Simulation summary

[DFT (r2SCAN)] Tc2P3(100) slab (space group C2/m, No. 12), 15.3 Å thick film: electronic density of states near the Fermi level (within about 0.2 eV) = 0.398 states/eV per atom
[AM05] HfFePtAl (space group F-43m, No. 216), indium substituting for aluminum (InAl), 1 out of 8: electronic density of states near the Fermi level (within about 0.4 eV) = 0.602 states/eV per atom, spin polarization around the Fermi energy = 21.58 %, net magnetic moment of the simulation cell (spin only) = 7.96 μB, largest atomic spin magnetic moment = 1.168 μB
[DFT (PBEsol)] La3Y5S8 (space group R-3m, No. 166), neutral sulfur vacancy defect (VS) (next to 2 La and 4 Y), 32 atoms per supercell: electronic density of states near the Fermi level (within about 0.4 eV) = 0.476 states/eV per atom
[DFT (r2SCAN)] TaNbW2C3 (space group R3m, No. 160), neutral tungsten-on-niobium antisite defect (WNb), 28 atoms per supercell: mean radial displacement of the defect's first coordination shell (positive outward) = -0.021 Å, largest displacement of a host atom = 0.042 Å
[DFT (r2SCAN)] ilmenite CdSnO3 (space group R-3, No. 148), zirconium substituting for cadmium (ZrCd), 1 out of 8: lattice parameter a = 5.532 Å, c-axis lattice parameter = 15.03 Å, mean distance between the dopant and its 6 nearest neighbours = 2.161 Å, relative change in mean atomic volume = 1.276 %
[r²SCAN+SOC] Ru2Rh3Pt4(100) slab (space group C2/m, No. 12), 21.8 Å thick film: work function Φ = 5.04 eV
[hybrid DFT (HSE06)] BiAsSe(110) slab (space group Pnma, No. 62), 8.7 Å thick film: theoretical min. direct gap = 1.520 eV
[hybrid DFT (HSE06)] Hf3Pt2PdZnIn2, slab cut parallel to the (010) plane, film thickness ca. 13 Å, Miller–Bravais indices {10-10} in the hexagonal parent, Cd substitution at the outermost In positions: theoretical energy band gap = 0.00 eV
[HISS] PtNi6Cu (space group P4/mmm, No. 123): theoretical energy band gap = 0.00 eV
[HISS] RbSbF3Br (space group P-1, No. 2), phosphorus substituting for antimony (PSb), 1 out of 6: theoretical largest energy gap near the Fermi level = 5.191 eV, theoretical electronic gap between occupied and empty levels = 5.191 eV
[hybrid DFT (HSE06)] GeTe (space group P212121), sheet, 1 layer: electron affinity (EA) = 3.45 eV [experiment: GeTe (R3m): electron affinity = 4.2 eV (2e+20 carriers per cm³, from Al-Al2O3-GeTe junction, tunnelling)]
[DFT (PBEsol)] FeNiCu2(110) slab (space group P4mm, No. 99), 7.1 Å thick film: total magnetic moment per atom = 0.81 Bohr magnetons per atom
[HSE12] Sc2NiAl8 (space group P4/mmm, No. 123), zirconium substituting for scandium (ZrSc), 1 out of 8: electronic density of states near the Fermi level (within about 0.4 eV) = 0.244 states/eV per atom
[optB88-vdW] Mg4Ag3Ga (space group P4/mmm, No. 123), zinc substituting for silver (ZnAg) (site 2 of 2), 1 out of 12 (remark: doubtful: it includes the strain energy of another functional's geometry): substitutional energy = 0.53 eV
[DFT (PBEsol)] TaNb6Ru7(110) slab (space group C2/m, No. 12), 8.5 Å thick film: work function Φ = 4.31 eV
[HISS] AuAsO3 (space group C2/m, No. 12): theoretical largest energy gap near the Fermi level = 1.082 eV, theoretical electronic gap between occupied and empty levels = 1.082 eV
[DD-RSH-CAM] HgAl2Te2Se2 (space group P1): theoretical energy band gap = 2.07 eV
[GAM] CdZn2Te3(100) slab (space group Cmc21, No. 36), 6.6 Å thick film: theoretical energy band gap = 2.10 eV
[hybrid DFT (HSE06)] Al5P2As3 (space group C2, No. 5): theoretical energy band gap = 2.13 eV
[DFT (r2SCAN)] KCrO2 (space group P63/mmc), neutral O vacancy, 32-atom cell (remark: not the ground state): net magnetic moment of the simulation cell (spin only) = 24 μB, largest atomic spin magnetic moment = 2.631 μB
[DFT (PBEsol)] SrLaCu2As2 (space group P-3m1), neutral Xe interstitial, 24-atom cell: electronic density of states near the Fermi level (within about 0.4 eV) = 0.385 states/eV per atom
[DFT (PBEsol)] RhNiSiGe3 (space group Cm, No. 8): cell volume per atom = 15.5 A^3/atom
[r²SCAN+SOC] Pt3Pd7(100) slab (space group C2/m, No. 12), 20.6 Å thick film: electronic density of states near the Fermi level (within about 0.2 eV) = 1.672 states/eV per atom
[DFT (r2SCAN)] Sc6Zr2O(100) slab (space group C2/m, No. 12), 17.4 Å thick film: surface energy σ = 1.41 J/m²